Calculated properties

* LiYSe2 (R-3m), Zr substituting for Y, 25% Zr: r2SCAN meta-GGA (remark: doubtful: the moment doesn't fit the electron count, so bands are partly filled on this k-mesh) net spin moment of the cell 0.656 μB, largest spin moment on one atom 0.333 μB
* AlScO₃ (R3c), cadmium substitutional on aluminum (Cd_Al), 1-in-8 replacement: DFT (PBE) net spin moment of the cell 0.998 μB, largest spin moment on one atom 0.084 μB
* SnSb₂Te₄, indium substitutional on tin (In_Sn) in a sheet, 1-in-4 replacement: r²SCAN+rVV10 (remark: doubtful) net spin moment of the cell 0.967 μB
* Sc3In2N5 (C2/m), Pb substituting for Sc (site 1 of 2), 1 in 9: DFT (PBE) (remark: doubtful) net spin moment of the cell 0.926 μB